According to optB88-vdW//rev-vdW-DF2, the reaction SiI3N(C(CH3)(NCH(CH3)2))(CH(CH3)2)* → SiI2N(C(CH3)(NCH(CH3)2))(CH(CH3)2)* + I* on Ni-terminated δ-Ni2Si(100) (axes b < a < c) (remark: not checked against measurements; a lower, chelated state may have been missed) has a reaction energy (each species adsorbed separately) of -1.95 eV.
According to ωB97M-V//r2SCAN+rVV10, the reaction O-H* + Zr(NMe2)4 → O-Zr(NMe2)3* + HNMe2 (Zr(NMe2)4 = tetrakis(dimethylamido)zirconium) at a full inhibitor layer of acetic acid (bound by AcOH + OH* → C2H3O2* + H2O; 3.4 per nm²) on amorphous SiO₂ surface with an OH density of 4.1 nm⁻² (simulation cell cross-section 1.45 nm²) (remark: not checked against measurements; one patch of a glass that a learned potential made; the slab has a lower form) has a reaction energy (from the separated reactants to the adsorbed products) of -1.58 eV and a reaction energy (from the separated reactants to the separated products) of -1.28 eV.
At the r2SCAN+rVV10 level, the reaction [C6H6N]* + Hf(NMe2)4 → NMe2* + [C6H6N]Hf(NMe2)3 (Hf(NMe2)4 = tetrakis(dimethylamido)hafnium) at a full inhibitor layer of aniline (bound by aniline + OH* → C6H6N* + H2O; 3.6 per nm²), less one molecule per cell, on wurtzite-structure (B4) CoO(0001) with 5.7 bridging OH per nm², standing in for the native oxide of cobalt (simulation cell cross-section 1.40 nm²) (remark: not checked against measurements; in the adsorbed product the ligand only bridges to the surface) shows a reaction energy (from the separated reactants to the adsorbed products) of -1.15 eV.
At the rev-vdW-DF2//r2SCAN+rVV10 level, the reaction MoOCl4 → MoOCl3* + Cl* at a full inhibitor layer of butanal (bound by butanal → C4H7O* + ½ H2; 5.6 per nm²), less one molecule per cell, on bare TiN(100) surface (simulation cell cross-section 1.78 nm²) (remark: not checked against measurements; other bonds change too) shows a reaction energy (from the separated reactants to the adsorbed products) of -2.40 eV.
At the r2SCAN+rVV10//rev-vdW-DF2 level, the decomposition of surface-bound SiHCl₂ to surface-bound SiHCl and chlorine adatom on Rh(211) (remark: not checked against measurements; the slab's lower magnetic state isn't used) shows a reaction energy (each species adsorbed separately) of -1.12 eV.
At the r2SCAN+rVV10//rev-vdW-DF2 level, the reaction SiH* → H* + Si* on Si-terminated TiSi(210) (axes b < c < a) (remark: not checked against measurements) shows a reaction energy (each species adsorbed separately) of -0.12 eV.
According to optB88-vdW//rev-vdW-DF2, the decomposition of adsorbed Al(CH₃CH(CH₂)CH₃)3Cl to adsorbed Al(CH₃CH(CH₂)CH₃)2Cl and adsorbed CH₃CH(CH₂)CH₃ on Al₃Ta(110) with Al termination (remark: this method puts whole depositions too far uphill; a pose with a barely broken bond is lower) has a reaction energy (each species adsorbed separately) of -0.34 eV.
According to r2SCAN+rVV10//rev-vdW-DF2, dissociation of adsorbed N₂ into 2 N adatoms on the Si-terminated NbSi₂(10-12) surface (remark: not checked against measurements; the surface itself rearranges) has a reaction energy (each species adsorbed separately) of -2.08 eV.
According to r2SCAN+rVV10//rev-vdW-DF2, the reaction CH2C(CH)CH2* → CH2CCH2* + CH* on Al/Ir-terminated IrAl(110) (remark: not checked against measurements) has a reaction energy (each species adsorbed separately) of 0.26 eV.
At the optB88-vdW//rev-vdW-DF2 level, the reaction MoO(acac)* → Mo(acac)* + O* on Mo(321) (acac: acetylacetonate) (remark: this method puts whole depositions too far uphill) shows a reaction energy (each species adsorbed separately) of 0.39 eV.
At the rev-vdW-DF2 level, the reaction Co(Cp)* → Co* + (Cp)* on Al/Co-terminated CoAl(110) (remark: this method puts whole depositions too far uphill; the program warned about an electronic state) shows a reaction energy (each species adsorbed separately) of 0.71 eV.
According to r2SCAN+rVV10, the reaction Cl* + H* → HCl(g) (recombinative desorption) at the two atoms of one dimer (Ge-Cl and Ge-H) on otherwise clean Ge(001)-2x1 strained in plane by −3.0% (periodic surface cell, 2.41 nm²) (remark: not checked against measurements) has a reaction energy (to the separated products) of 1.91 eV, a reaction energy (to the adsorbed products, before desorption) of 1.59 eV and a desorption energy of the gaseous product of 0.32 eV.
At the rev-vdW-DF2 level, the reaction NH3* + F* → NH2* + HF* on Si-terminated CoSi2(111) (remark: not checked against measurements) shows a reaction energy (each species adsorbed separately) of 0.87 eV.
At the r2SCAN+rVV10 level, the reaction SnCl4 → SnCl3* + Cl* on bare Si(100) in the p(2×2) buckled-dimer reconstruction (simulation cell cross-section 1.18 nm²) (remark: not checked against measurements) shows a reaction energy (from the separated reactants to the adsorbed products) of -3.25 eV.
According to rev-vdW-DF2//r2SCAN+rVV10, the reaction Ge2H6 → GeH3* + GeH3* (opening one of the surface's Si-Ge bonds) on 2×1 reconstruction of the Si₀.₅Ge₀.₅ (100) surface terminated with one hydrogen per dimerized atom (simulation cell cross-section 1.22 nm²) (remark: not checked against measurements; one random arrangement of the alloy) has a reaction energy (from the separated reactants to the adsorbed products) of 1.14 eV.
According to r2SCAN on r2SCAN+rVV10 geometries, the reaction Si-CH3 + H2S → Si-SH + CH4 of one molecule with one Si-CH3 bond in organosilicate glass (SiCOH) with CH3/Si = 2/3 (Si₂₇C₁₈O₄₅H₅₄ model) (minimum encountered when sampling such bonds) (remark: the same calculation in r2SCAN+rVV10 missed its lab check on reaction energies; the glass is a bond-switching model) has a reaction energy (from the free gas and the empty glass, with the by-product removed to the gas, negative if favourable) of -0.69 eV.